First-principles data

| crystal | system | theory | remark | charge state of lowest formation energy over the whole Si band gap [e] |
|---|---|---|---|---|
| P-substituted Si dangling-bond site (two Si and one O back-bonds) near the HfSiO4/Si(001) interface | in the silicon, 0.7 Å away from interface 1 with HfSiO4, top (001) face | r2SCAN | one site in one model; shallow levels aren't counted | 0.00 |
| O vacancy complexed with added hydrogen near the interface of a SiO2 film with its Si(001) substrate | 1.1 Å deep in a-SiO2, measured from interface 1 | TASK | one site in one model; shallow levels aren't counted | 1 |